{"formula": "Sr2CrOsO6", "sg": "R-3, rhombohedral", "case": "(01-18) surface plane", "xc": "r²SCAN+U", "specific surface energy [J m-2]": 1.57}
{"formula": "Zr4V3CrAs4", "sg": "Pm", "case": "(101) surface", "xc": "DFT-r2SCAN", "specific surface energy [J m-2]": 1.83}
{"formula": "MoMnFe", "sg": "P4122", "case": "(102) surface", "xc": "DFT-r2SCAN", "specific surface energy [J m-2]": 2.51}
{"formula": "ZrTaN3", "sg": "Pnma, orthorhombic", "case": "(110) surface plane", "xc": "DFT-r2SCAN", "specific surface energy [J m-2]": 0.83}
{"formula": "Li2PO3F", "sg": "R-3", "case": "(10-10) surface", "xc": "DFT-r2SCAN", "specific surface energy [J m-2]": 0.21}
{"formula": "orthorhombic perovskite SrZrO3", "sg": "Pnma, orthorhombic", "case": "(010) surface plane", "xc": "DFT-r2SCAN", "specific surface energy [J m-2]": 1.25}
{"formula": "LiMnP", "sg": "P-62m, hexagonal", "case": "(20-21) surface plane", "xc": "DFT-r2SCAN", "specific surface energy [J m-2]": 0.76}
{"formula": "ScZr2O3", "sg": "P-62m, hexagonal", "case": "(11-20) surface plane", "xc": "DFT-r2SCAN", "specific surface energy [J m-2]": 1.45}
{"formula": "HfTi3Fe2Pd3Sn4", "sg": "P4_2mc, tetragonal", "case": "(101) surface plane", "xc": "DFT-r2SCAN", "specific surface energy [J m-2]": 1.66}
{"formula": "Fe5Ga2Al", "sg": "I4/mmm, tetragonal", "case": "(100) surface plane", "xc": "DFT-r2SCAN", "specific surface energy [J m-2]": 1.27}
{"formula": "Nb2MnFe3", "sg": "P6_3/mmc, hexagonal", "case": "(11-23) surface plane", "xc": "DFT-r2SCAN", "specific surface energy [J m-2]": 2.69}
{"formula": "MgIBr", "sg": "P3m1, trigonal", "case": "(11-20) surface plane", "xc": "r²SCAN+rVV10", "specific surface energy [J m-2]": 0.30}
{"formula": "pyrochlore Lu2Ge2O7", "sg": "Fd-3m, cubic", "case": "(211) surface plane", "xc": "DFT-r2SCAN", "specific surface energy [J m-2]": 2.22}
{"formula": "Pt2Cd2In3", "sg": "Cmc2_1, orthorhombic", "case": "(010) surface plane", "xc": "DFT-r2SCAN", "specific surface energy [J m-2]": 0.66}
{"formula": "Cs2BaTiSe5", "sg": "Pnma, orthorhombic", "case": "(031) surface plane", "xc": "r²SCAN+rVV10", "specific surface energy [J m-2]": 0.28}
{"formula": "ordered Zr0.5Ti0.5Mn2", "sg": "R3m, rhombohedral", "case": "(20-25) surface plane", "xc": "DFT-r2SCAN", "specific surface energy [J m-2]": 2.13}
{"formula": "Ba3La2V5O15", "sg": "P4/mmm, tetragonal", "case": "(101) surface plane", "xc": "DFT-r2SCAN", "specific surface energy [J m-2]": 1.30}
{"formula": "ZnAl2S4", "sg": "R32, rhombohedral", "case": "(10-11) surface plane", "xc": "DFT-r2SCAN", "specific surface energy [J m-2]": 0.30}
{"formula": "PaSc3Ir4Sb4", "sg": "P-43m, cubic", "case": "(100) surface plane", "xc": "DFT-r2SCAN", "specific surface energy [J m-2]": 1.29}
{"formula": "Ge3N4", "sg": "Imma", "case": "(001) surface", "xc": "DFT-r2SCAN", "remark": "may be polar", "specific surface energy [J m-2]": 1.62}
{"formula": "MgZrCu4", "sg": "F-43m, cubic", "case": "(210) surface plane", "xc": "DFT-r2SCAN", "specific surface energy [J m-2]": 1.82}
{"formula": "ZrSnSe3", "sg": "Pnma, orthorhombic", "case": "(102) surface plane", "xc": "DFT-r2SCAN", "specific surface energy [J m-2]": 0.12}
{"formula": "CaMn(PO4)2", "sg": "C2/m", "case": "(101) surface", "xc": "r²SCAN+U", "remark": "perhaps lowered by a distortion", "specific surface energy [J m-2]": 0.76}
{"formula": "MnGe", "sg": "P213", "case": "(201) surface", "xc": "DFT-r2SCAN", "specific surface energy [J m-2]": 1.00}
{"formula": "MgGeBi2", "sg": "I-42d, tetragonal", "case": "(101) surface plane", "xc": "r²SCAN+rVV10", "remark": "perhaps lowered by a distortion", "specific surface energy [J m-2]": 0.56}
{"formula": "MgMn3Te6", "sg": "P-31c, trigonal", "case": "(2-1-11) surface plane", "xc": "DFT-r2SCAN", "specific surface energy [J m-2]": 0.31}
{"formula": "rhombohedral B4C", "sg": "R-3m", "case": "(02-21) surface", "xc": "DFT-r2SCAN", "specific surface energy [J m-2]": 3.26}
{"formula": "V8WGe", "sg": "R-3m", "case": "(11-20) surface", "xc": "DFT-r2SCAN", "specific surface energy [J m-2]": 2.49}
{"formula": "KTlBr4", "sg": "Pnna, orthorhombic", "case": "(121) surface plane", "xc": "r²SCAN+rVV10", "specific surface energy [J m-2]": 0.18}
{"formula": "As5F3", "sg": "P-3", "case": "(0001) surface", "xc": "r²SCAN+rVV10", "specific surface energy [J m-2]": 0.08}
{"formula": "ordered Mg0.5Zn0.5Te", "sg": "Pna2_1, orthorhombic", "case": "(100) surface plane", "xc": "DFT-r2SCAN", "specific surface energy [J m-2]": 0.31}
{"formula": "ThHf2Fe9", "sg": "R3m", "case": "(01-18) surface", "xc": "DFT-r2SCAN", "specific surface energy [J m-2]": 2.09}